Computed values

When Al(hfac)(CH3) adsorbed on Rh(111) (hfac: hexafluoroacetylacetonate) is calculated with rev-vdW-DF2, the q_ads (Bader) is -0.10 e, the work-function difference between the surface with and without the adsorbate, one adsorbate per 1.57 nm² is 0.04 eV and the ω_max of the adsorbate (harmonic) is 3055 cm⁻¹.
We ran r2SCAN+rVV10 on CO/(2×2)-O/Ru(0001) with a quarter monolayer of hcp-site O (molecular adsorption, coverage 0.99 nm⁻²) and found that its adsorbate net charge from Bader analysis is -0.20 e and its change in surface work function due to the adsorbate is 0.21 eV.
We ran r2SCAN+rVV10 on RuO4 adsorbed on the amorphous SiO2 surface carrying 4.1 OH per square nanometre (molecular adsorption, coverage 0.69 nm⁻²) (remark: one small patch, and a learned potential made the glass; the surface is metastable, as it has a lower form) and found that its adsorbate net charge from Bader analysis is -0.02 e and its vacuum level shift upon adsorption is -0.03 eV.
We ran rev-vdW-DF2 on HCOO adsorbed on Ir(111) and found that its q_ads (Bader) is -0.48 e, its work-function difference between the surface with and without the adsorbate, one adsorbate per 1.03 nm² is -0.47 eV and its ω_max of the adsorbate (harmonic) is 2976 cm⁻¹.
We ran r2SCAN+rVV10 on TiN(111) with 1 ML NH on the next N sites and adsorbed Cr(CO)6 (molecular adsorption, coverage 1.08 nm⁻²) (remark: an idealized termination) and found that its adsorbate net charge from Bader analysis is -0.06 e and its change in surface work function due to the adsorbate is 0.20 eV.
When benzotriazole adsorbed on bare CoSi2(111), ending in a Si-Co-Si trilayer (molecular adsorption, coverage 0.91 nm⁻²) is calculated with r2SCAN+rVV10, the adsorbate net charge from Bader analysis is -0.33 e and the change in surface work function due to the adsorbate is -1.89 eV.
When adsorption system of CHF3 on hydroxylated HfO2(-111) (monoclinic phase), 2.3 terminal and 2.3 bridging OH nm^-2 (molecular adsorption, coverage 0.76 nm⁻²) is calculated with r2SCAN+rVV10, the adsorbate net charge from Bader analysis is -0.02 e and the vacuum level shift upon adsorption is 0.05 eV.
When atomic Cl adsorbed on a free monolayer of MoS2, with one top S in 16 missing (coverage 0.72 per nm²) is calculated with r2SCAN+rVV10, the adsorbate net charge from Bader analysis is -0.54 e, the vacuum level shift upon adsorption is -0.05 eV and the adsorbate spin magnetic moment from Hirshfeld partitioning (absolute value) is 0.10 μB.
When HCO adsorbed on the (010) surface of NiSi with mixed Ni/Si termination (lattice parameters b < a < c) is calculated with rev-vdW-DF2, the q_ads (Bader) is -1.53 e, the work-function difference between the surface with and without the adsorbate, one adsorbate per 1.16 nm² is -0.02 eV and the ω_max of the adsorbate (harmonic) is 2995 cm⁻¹.
We ran rev-vdW-DF2 on cyclo[CCHCH(O)CHCHCH] adsorbed on Mo(321) and found that its q_ads (Bader) is -2.00 e, its work-function difference between the surface with and without the adsorbate, one adsorbate per 1.11 nm² is -0.43 eV and its ω_max of the adsorbate (harmonic) is 3072 cm⁻¹.
When ZrCp(NMe2)3 adsorbed on hydroxylated bixbyite Y2O3(111), with 3.1 bridging OH per nm² (molecular adsorption, coverage 0.52 nm⁻²) is calculated with r2SCAN+rVV10, the adsorbate net charge from Bader analysis is -0.19 e and the vacuum level shift upon adsorption is 0.22 eV.
When EtSH adsorbed on θ-TaN(0001), with a full layer of NH in the places of the next N (molecular adsorption, coverage 1.12 nm⁻²) is calculated with r2SCAN+rVV10 (remark: an idealized termination), the adsorbate net charge from Bader analysis is -0.02 e and the change in surface work function due to the adsorbate is 0.33 eV.
When hexafluoroacetylacetone (enol) adsorbed on bare RuO2(110) (molecular adsorption, coverage 0.85 nm⁻²) is calculated with r2SCAN+rVV10 (remark: the slab's magnetism is unchecked; the slab's magnetism is probably much exaggerated; at best metastable, as a reacted form is lower in r2SCAN+rVV10), the adsorbate net charge from Bader analysis is 0.00 e, the change in surface work function due to the adsorbate is 0.20 eV and the adsorbate spin magnetic moment from Hirshfeld partitioning (absolute value) is 0.13 μB.
We ran rev-vdW-DF2 on cyclo[CCHCHCHCHCH] adsorbed on Si-terminated Mo3Si(110) and found that its q_ads (Bader) is -0.84 e, its work-function difference between the surface with and without the adsorbate, one adsorbate per 1.35 nm² is -0.59 eV and its ω_max of the adsorbate (harmonic) is 3105 cm⁻¹.
When BO on Al/Sc-terminated Al3Sc(111) is calculated with rev-vdW-DF2, the q_ads (Bader) is -1.27 e, the work-function difference between the surface with and without the adsorbate, one adsorbate per 1.16 nm² is 0.25 eV and the ω_max of the adsorbate (harmonic) is 1491 cm⁻¹.
When Al(acac)I adsorbed on Al/Ni-terminated NiAl(110) (acac: acetylacetonate) is calculated with rev-vdW-DF2 (remark: some starts fell apart, so it may be short-lived), the q_ads (Bader) is 0.48 e, the work-function difference between the surface with and without the adsorbate, one adsorbate per 0.94 nm² is -0.77 eV and the ω_max of the adsorbate (harmonic) is 3115 cm⁻¹.
We ran r2SCAN+rVV10 on hexafluoroacetylacetone (enol) adsorbed on hydroxylated anatase TiO2(001), with 4.7 terminal OH per nm² (molecular adsorption, coverage 0.78 nm⁻²) (remark: the real surface's reconstruction is left out) and found that its adsorbate net charge from Bader analysis is -0.01 e and its vacuum level shift upon adsorption is -0.11 eV.
We ran r2SCAN+rVV10 on ZrCl4 on the unpassivated (10-10) face of wurtzite ZnO (molecular adsorption, coverage 0.75 nm⁻²) and found that its adsorbate net charge from Bader analysis is -0.07 e and its vacuum level shift upon adsorption is 0.39 eV.
We ran rev-vdW-DF2 on AlFI3* on γ-TiAl(110) with Al termination and found that its q_ads (Bader) is -0.88 e, its work-function difference between the surface with and without the adsorbate, one adsorbate per 1.37 nm² is 0.48 eV and its ω_max of the adsorbate (harmonic) is 574 cm⁻¹.
We ran r2SCAN+rVV10 on Cl2 adsorbate on a clean InP(110) substrate (molecular adsorption, coverage 0.68 nm⁻²) (remark: at best metastable, as a reacted form is lower in r2SCAN+rVV10) and found that its adsorbate net charge from Bader analysis is -0.38 e and its vacuum level shift upon adsorption is 0.40 eV.
We ran rev-vdW-DF2 on SiF adsorbed on Si-terminated C49-TiSi2(021) (axes a < c < b) and found that its q_ads (Bader) is -0.24 e, its work-function difference between the surface with and without the adsorbate, one adsorbate per 1.36 nm² is 0.08 eV and its ω_max of the adsorbate (harmonic) is 812 cm⁻¹.
When AlMe2Cl adsorbed on GaN(0001), with three F for every four top Ga atoms (molecular adsorption, coverage 0.95 nm⁻²) is calculated with r2SCAN+rVV10 (remark: the slab has an unscreened polarization field; at best metastable, as a reacted form is lower in r2SCAN+rVV10; a bond of the surface opens), the adsorbate net charge from Bader analysis is 0.58 e and the vacuum level shift upon adsorption is -0.53 eV.
When Mo(N(CH3)2)4 adsorbed on Si-terminated tetragonal MoSi2(112) precovered with 3.6 N(CH3)2 per nm² (simulation cell of 1.65 nm² in the surface plane) is calculated with rev-vdW-DF2, the q_ads (Bader) is 0.25 e, the ΔΦ (after minus before adsorption) is -0.86 eV and the ω_max of the adsorbate (harmonic) is 3040 cm⁻¹.
We ran rev-vdW-DF2 on CH3CHC adsorbed on Si-terminated PtSi(011) (axes b < a < c) (remark: the surface itself rearranges) and found that its q_ads (Bader) is -1.19 e, its work-function difference between the surface with and without the adsorbate, one adsorbate per 1.58 nm² is -0.41 eV and its ω_max of the adsorbate (harmonic) is 3014 cm⁻¹.
We ran rev-vdW-DF2 on SiN/NiSi2(111) (Si-terminated) and found that its q_ads (Bader) is -0.95 e, its work-function difference between the surface with and without the adsorbate, one adsorbate per 1.15 nm² is 0.02 eV and its ω_max of the adsorbate (harmonic) is 996 cm⁻¹.
We ran r2SCAN+rVV10 on ZnEt2 adsorbed on Si0.5Ge0.5(100), with OH on each dimer's Si and H on its Ge, on alternate sides of the row (coverage 0.82 per nm², intact) (remark: one random arrangement of the alloy; at best metastable, as a reacted form is lower in r2SCAN+rVV10) and found that its adsorbate net charge from Bader analysis is 0.00 e and its vacuum level shift upon adsorption is 0.18 eV.
We ran r2SCAN+rVV10 on pyridine adsorbed on bare β-Si3N4(0001) (molecular adsorption, coverage 0.67 nm⁻²) (remark: the surface is metastable, as it has a lower form) and found that its adsorbate net charge from Bader analysis is -1.12 e and its vacuum level shift upon adsorption is -0.45 eV.
We ran rev-vdW-DF2 on NH2 on Hf/N-terminated HfN(100) (remark: the program warned about an electronic state) and found that its q_ads (Bader) is -0.66 e, its work-function difference between the surface with and without the adsorbate, one adsorbate per 1.03 nm² is -0.04 eV and its ω_max of the adsorbate (harmonic) is 3413 cm⁻¹.
When SiHF on Co/Si-terminated CoSi(100) is calculated with rev-vdW-DF2, the q_ads (Bader) is 0.12 e, the work-function difference between the surface with and without the adsorbate, one adsorbate per 1.17 nm² is 0.13 eV and the ω_max of the adsorbate (harmonic) is 1652 cm⁻¹.
We ran r2SCAN+rVV10 on Cl2 on the Si(100)-(2×1):Cl surface, one Cl on every dimer atom (molecular adsorption, coverage 0.85 nm⁻²) (remark: at best metastable, as a reacted form is lower in r2SCAN+rVV10) and found that its adsorbate net charge from Bader analysis is 0.00 e and its vacuum level shift upon adsorption is 0.02 eV.
We ran r2SCAN+rVV10 on SiMe3(NMe2) adsorbed on amorphous Al2O3 with 7.2 F per nm² (molecular adsorption, coverage 0.90 nm⁻²) (remark: one small patch, and a learned potential made the glass; the surface is metastable, as it has a lower form; a bond of the surface opens) and found that its adsorbate net charge from Bader analysis is 0.07 e and its vacuum level shift upon adsorption is -1.41 eV.
When Al* on W(110) is calculated with rev-vdW-DF2, the q_ads (Bader) is 0.66 e, the work-function difference between the surface with and without the adsorbate, one adsorbate per 1.14 nm² is -0.23 eV and the ω_max of the adsorbate (harmonic) is 287 cm⁻¹.